Simulation summary

hexagonal BN, O_N–Vac_B, at the measured lattice, charge -1, spin 1/2, about C2v symmetry, nucleus: B with 3 N at 1.44 to 1.46 Å, 3.8 Å from the atom with the most spin, mean of 2 alike / r²SCAN on HSE06 geometries (remark: in a test radical the isotropic part was over 25% off the all-electron value) / isotropic hyperfine parameter a for ¹¹B 5.85 MHz / dipolar hyperfine coupling T of ¹¹B (A∥ = a_iso + 2T) 0.78 MHz